KFeAs (100) [P4/nmm, #129] (3.8 Å thick layer) was studied in GGA-PBEsol, where its net moment equals 0.63 μB/atom.